Computed values

HSE06 with spin–orbit coupling gives a GaAs/Al0.75Ga0.25As0.5625P0.4375 heterostructure, coherently strained to (001)-oriented GaAs an Ec(Al0.75Ga0.25As0.5625P0.4375) - Ec(GaAs) of 0.015 eV, an Ev(GaAs) - Ev(Al0.75Ga0.25As0.5625P0.4375) of 0.577 eV, a computed band gap Eg of GaAs of 1.304 eV and a computed band gap Eg of Al0.75Ga0.25As0.5625P0.4375 of 1.896 eV.
r2SCAN predicts that Al in place of Si at the interface of Ti(0001) on 4H-SiC(0001) (0.76×10¹⁴ per cm²) (remark: an idealized interface; this method failed its lab check on Si and Ge) has a ΔSBH for electrons (doped − undoped) of 0.32 eV.
r2SCAN predicts that the ScNi2/AlN(10-10) contact has an areal energy density of the interface of 1.83 J/m².
r2SCAN predicts that the NiSi2/Si(111) contact, with interfacial Ga has an areal energy density of the interface of 0.31 J/m².